We ran DFT (r2SCAN) on interstitial F at the coincidence heterointerface joining Al-terminated θ-phase CuAl$_{2}$(001) to Ta-terminated WC-structured TaN(0001) (A = 1.08 nm² per solute, coincidence lattice of 3:15 surface meshes, azimuthal rotation 15°, TaN strained by 0.1% and -3.7%) (remark: not checked against measurements; an idealized interface, with no sites tried inside the TaN; the host has moments that may be an artifact; the conductor would break within itself first; the fracture surfaces are metastable) and found that its surface segregation energy of an interstitial solute from bulk CuAl$_{2}$ onto the CuAl$_{2}$ fracture surface (< 0 when bound) is -1.62 eV.